Computed values

Calculations on an isolated neutral Mn–Zn atom pair (zero of energy at infinitely separated atoms, lowest electronic state obtained) with scalar-relativistic r2SCAN (remark: not checked against measurements) yield an interaction energy ΔE$_{int}$ at 0.6 Å of 634.7 eV, an interaction energy ΔE$_{int}$ at 0.7 Å of 365.2 eV, an interaction energy ΔE$_{int}$ at 0.8 Å of 223.0 eV, an interaction energy ΔE$_{int}$ at 0.9 Å of 139.8 eV, an interaction energy ΔE$_{int}$ at 1 Å of 88.47 eV and an interaction energy ΔE$_{int}$ at 1.1 Å of 56.68 eV. Calculations on an isolated neutral B–In atom pair (zero of energy at infinitely separated atoms, lowest electronic state obtained) with scalar-relativistic PBE0 (remark: not checked against measurements) yield an interaction energy ΔE$_{int}$ at 0.4 Å of 970.5 eV, an interaction energy ΔE$_{int}$ at 0.45 Å of 717.2 eV, an interaction energy ΔE$_{int}$ at 0.5 Å of 542.6 eV, an interaction energy ΔE$_{int}$ at 0.6 Å of 313.6 eV, an interaction energy ΔE$_{int}$ at 0.7 Å of 183.0 eV and an interaction energy ΔE$_{int}$ at 0.8 Å of 110.2 eV. With scalar-relativistic CCSD(T), we obtain for an isolated neutral Ne–Cs atom pair (zero of energy at infinitely separated atoms, lowest electronic state obtained) (remark: not checked against measurements) an interaction energy ΔE$_{int}$ at 0.6 Å of 624.6 eV, an interaction energy ΔE$_{int}$ at 0.7 Å of 390.5 eV, an interaction energy ΔE$_{int}$ at 0.8 Å of 243.2 eV, an interaction energy ΔE$_{int}$ at 0.9 Å of 150.9 eV, an interaction energy ΔE$_{int}$ at 1 Å of 95.72 eV and an interaction energy ΔE$_{int}$ at 1.1 Å of 62.77 eV. With scalar-relativistic Hartree-Fock, we obtain for an isolated neutral Si–Ta atom pair (zero of energy at infinitely separated atoms, lowest electronic state obtained) (remark: not checked against measurements; lacks spin-orbit coupling, which matters here) an interaction energy ΔE$_{int}$ at 1.5 Å of 14.23 eV, an interaction energy ΔE$_{int}$ at 1.6 Å of 9.005 eV, an interaction energy ΔE$_{int}$ at 1.8 Å of 3.072 eV, an interaction energy ΔE$_{int}$ at 2 Å of 0.419 eV and an interaction energy ΔE$_{int}$ at 2.2 Å of -0.741 eV. Calculations on an isolated pair of neutral Li and Sb atoms (lowest electronic state found, relative to the separate atoms) with scalar-relativistic r2SCAN (remark: not checked against measurements) yield an interaction energy ΔE$_{int}$ at 0.8 Å of 83.61 eV, an interaction energy ΔE$_{int}$ at 0.9 Å of 53.21 eV, an interaction energy ΔE$_{int}$ at 1 Å of 34.80 eV, an interaction energy ΔE$_{int}$ at 1.1 Å of 23.44 eV, an interaction energy ΔE$_{int}$ at 1.2 Å of 16.21 eV and an interaction energy ΔE$_{int}$ at 1.3 Å of 11.46 eV. With scalar-relativistic PBE0, we obtain for an isolated neutral Co–Sn atom pair (zero of energy at infinitely separated atoms, lowest electronic state obtained) (remark: not checked against measurements) an interaction energy ΔE$_{int}$ at 0.3 Å of 8474.4 eV, an interaction energy ΔE$_{int}$ at 0.35 Å of 5711.8 eV, an interaction energy ΔE$_{int}$ at 0.4 Å of 3982.2 eV, an interaction energy ΔE$_{int}$ at 0.45 Å of 2874.6 eV, an interaction energy ΔE$_{int}$ at 0.5 Å of 2075.7 eV and an interaction energy ΔE$_{int}$ at 0.6 Å of 1097.5 eV. Calculations on an isolated neutral Co–Ni atom pair (zero of energy at infinitely separated atoms, lowest electronic state obtained) with scalar-relativistic ωB97M-V (remark: not checked against measurements) yield an interaction energy ΔE$_{int}$ at 1.2 Å of 25.36 eV, an interaction energy ΔE$_{int}$ at 1.3 Å of 15.34 eV, an interaction energy ΔE$_{int}$ at 1.4 Å of 8.899 eV, an interaction energy ΔE$_{int}$ at 1.5 Å of 5.030 eV, an interaction energy ΔE$_{int}$ at 1.6 Å of 2.777 eV and an interaction energy ΔE$_{int}$ at 1.8 Å of 0.174 eV. Calculations on an isolated neutral Li–Ru atom pair (zero of energy at infinitely separated atoms, lowest electronic state obtained) with scalar-relativistic PBE0 (remark: not checked against measurements) yield an interaction energy ΔE$_{int}$ at 0.1 Å of 8969.3 eV, an interaction energy ΔE$_{int}$ at 0.125 Å of 6180.6 eV, an interaction energy ΔE$_{int}$ at 0.15 Å of 4471.4 eV, an interaction energy ΔE$_{int}$ at 0.2 Å of 2617.8 eV, an interaction energy ΔE$_{int}$ at 0.25 Å of 1700.0 eV and an interaction energy ΔE$_{int}$ at 0.3 Å of 1158.1 eV. With scalar-relativistic PBE0, we obtain for an isolated neutral Ni–Sn atom pair (zero of energy at infinitely separated atoms, lowest electronic state obtained) (remark: not checked against measurements) an interaction energy ΔE$_{int}$ at 2.2 Å of -1.764 eV. Calculations on an isolated neutral Cu–Pd atom pair (zero of energy at infinitely separated atoms, lowest electronic state obtained) with scalar-relativistic Hartree-Fock (remark: not checked against measurements) yield an interaction energy ΔE$_{int}$ at 1.3 Å of 35.95 eV, an interaction energy ΔE$_{int}$ at 1.4 Å of 22.74 eV, an interaction energy ΔE$_{int}$ at 1.5 Å of 14.28 eV, an interaction energy ΔE$_{int}$ at 1.6 Å of 8.842 eV, an interaction energy ΔE$_{int}$ at 1.8 Å of 3.096 eV and an interaction energy ΔE$_{int}$ at 2 Å of 0.782 eV. With scalar-relativistic ωB97M-V, we obtain for the B + B system (two neutral atoms in free space) (zero of energy at infinitely separated atoms, lowest electronic state obtained) (remark: not checked against measurements) an interaction energy ΔE$_{int}$ at 0.6 Å of 52.09 eV, an interaction energy ΔE$_{int}$ at 0.7 Å of 34.09 eV, an interaction energy ΔE$_{int}$ at 0.8 Å of 21.97 eV, an interaction energy ΔE$_{int}$ at 0.9 Å of 13.40 eV, an interaction energy ΔE$_{int}$ at 1 Å of 7.711 eV and an interaction energy ΔE$_{int}$ at 1.1 Å of 3.035 eV. Calculations on an isolated neutral C–K atom pair (zero of energy at infinitely separated atoms, lowest electronic state obtained) with scalar-relativistic CCSD(T) (remark: not checked against measurements) yield an interaction energy ΔE$_{int}$ at 1.4 Å of 5.529 eV, an interaction energy ΔE$_{int}$ at 1.5 Å of 3.911 eV, an interaction energy ΔE$_{int}$ at 1.6 Å of 2.702 eV, an interaction energy ΔE$_{int}$ at 1.8 Å of 0.765 eV, an interaction energy ΔE$_{int}$ at 2 Å of -0.862 eV and an interaction energy ΔE$_{int}$ at 2.2 Å of -1.675 eV. Calculations on an isolated neutral Pd–Re atom pair (zero of energy at infinitely separated atoms, lowest electronic state obtained) with scalar-relativistic Hartree-Fock (remark: not checked against measurements) yield an interaction energy ΔE$_{int}$ at 0.9 Å of 405.7 eV and an interaction energy ΔE$_{int}$ at 1 Å of 245.9 eV. With scalar-relativistic LDA, we obtain for an isolated neutral F–Sc atom pair (zero of energy at infinitely separated atoms, lowest electronic state obtained) (remark: not checked against measurements) an interaction energy ΔE$_{int}$ at 1.5 Å of -6.038 eV. With scalar-relativistic LDA, we obtain for an isolated neutral Ba–Tl atom pair (zero of energy at infinitely separated atoms, lowest electronic state obtained) (remark: not checked against measurements; lacks spin-orbit coupling, which matters here) an interaction energy ΔE$_{int}$ at 1.2 Å of 157.8 eV, an interaction energy ΔE$_{int}$ at 1.3 Å of 106.0 eV, an interaction energy ΔE$_{int}$ at 1.4 Å of 72.36 eV, an interaction energy ΔE$_{int}$ at 1.5 Å of 49.95 eV, an interaction energy ΔE$_{int}$ at 1.6 Å of 34.70 eV and an interaction energy ΔE$_{int}$ at 1.8 Å of 16.81 eV. Calculations on an isolated pair of neutral C and Ta atoms (lowest electronic state found, relative to the separate atoms) with scalar-relativistic Hartree-Fock (remark: not checked against measurements; lacks spin-orbit coupling, which matters here) yield an interaction energy ΔE$_{int}$ at 0.8 Å of 123.7 eV, an interaction energy ΔE$_{int}$ at 0.9 Å of 72.34 eV, an interaction energy ΔE$_{int}$ at 1 Å of 41.80 eV, an interaction energy ΔE$_{int}$ at 1.1 Å of 23.96 eV, an interaction energy ΔE$_{int}$ at 1.2 Å of 12.78 eV and an interaction energy ΔE$_{int}$ at 1.3 Å of 6.069 eV. With scalar-relativistic MP2, we obtain for an isolated pair of neutral He and Mg atoms (lowest electronic state found, relative to the separate atoms) (remark: not checked against measurements) an interaction energy ΔE$_{int}$ at 0.25 Å of 395.4 eV, an interaction energy ΔE$_{int}$ at 0.3 Å of 273.1 eV, an interaction energy ΔE$_{int}$ at 0.35 Å of 200.2 eV, an interaction energy ΔE$_{int}$ at 0.4 Å of 154.1 eV, an interaction energy ΔE$_{int}$ at 0.45 Å of 122.6 eV and an interaction energy ΔE$_{int}$ at 0.5 Å of 98.84 eV. Calculations on the Mg + Mg system (two neutral atoms in free space) (zero of energy at infinitely separated atoms, lowest electronic state obtained) with scalar-relativistic PBE0 (remark: not checked against measurements) yield an interaction energy ΔE$_{int}$ at 0.35 Å of 971.1 eV, an interaction energy ΔE$_{int}$ at 0.4 Å of 696.9 eV, an interaction energy ΔE$_{int}$ at 0.45 Å of 520.0 eV, an interaction energy ΔE$_{int}$ at 0.5 Å of 403.4 eV, an interaction energy ΔE$_{int}$ at 0.6 Å of 266.8 eV and an interaction energy ΔE$_{int}$ at 0.7 Å of 162.3 eV. With scalar-relativistic LDA, we obtain for an isolated pair of neutral Mg and Rb atoms (lowest electronic state found, relative to the separate atoms) (remark: not checked against measurements) an interaction energy ΔE$_{int}$ at 0.2 Å of 8450.4 eV, an interaction energy ΔE$_{int}$ at 0.25 Å of 5286.3 eV, an interaction energy ΔE$_{int}$ at 0.3 Å of 3452.2 eV, an interaction energy ΔE$_{int}$ at 0.35 Å of 2351.5 eV, an interaction energy ΔE$_{int}$ at 0.4 Å of 1669.9 eV and an interaction energy ΔE$_{int}$ at 0.45 Å of 1230.1 eV. Calculations on an isolated neutral Ni–In atom pair (zero of energy at infinitely separated atoms, lowest electronic state obtained) with scalar-relativistic r2SCAN (remark: not checked against measurements) yield an interaction energy ΔE$_{int}$ at 2.2 Å of -1.761 eV. Calculations on an isolated neutral He–Au atom pair (zero of energy at infinitely separated atoms, lowest electronic state obtained) with scalar-relativistic r2SCAN (remark: not checked against measurements) yield an interaction energy ΔE$_{int}$ at 0.1 Å of 9630.1 eV, an interaction energy ΔE$_{int}$ at 0.125 Å of 6560.7 eV, an interaction energy ΔE$_{int}$ at 0.15 Å of 4667.1 eV, an interaction energy ΔE$_{int}$ at 0.2 Å of 2583.7 eV, an interaction energy ΔE$_{int}$ at 0.25 Å of 1582.4 eV and an interaction energy ΔE$_{int}$ at 0.3 Å of 1042.8 eV. Calculations on an isolated pair of neutral Ti and Zr atoms (lowest electronic state found, relative to the separate atoms) with scalar-relativistic CCSD(T) (remark: not checked against measurements; less sure, as one determinant describes the pair poorly) yield an interaction energy ΔE$_{int}$ at 1.6 Å of 3.876 eV and an interaction energy ΔE$_{int}$ at 2 Å of -1.304 eV. Calculations on an isolated neutral H–N atom pair (zero of energy at infinitely separated atoms, lowest electronic state obtained) with scalar-relativistic MP2 (remark: not checked against measurements) yield an interaction energy ΔE$_{int}$ at 0.6 Å of 7.685 eV, an interaction energy ΔE$_{int}$ at 0.7 Å of 1.493 eV, an interaction energy ΔE$_{int}$ at 0.8 Å of -1.552 eV and an interaction energy ΔE$_{int}$ at 0.9 Å of -2.906 eV. With scalar-relativistic Hartree-Fock, we obtain for an isolated neutral Se–Tl atom pair (zero of energy at infinitely separated atoms, lowest electronic state obtained) (remark: not checked against measurements) an interaction energy ΔE$_{int}$ at 0.8 Å of 617.9 eV, an interaction energy ΔE$_{int}$ at 0.9 Å of 380.7 eV and an interaction energy ΔE$_{int}$ at 1 Å of 236.8 eV.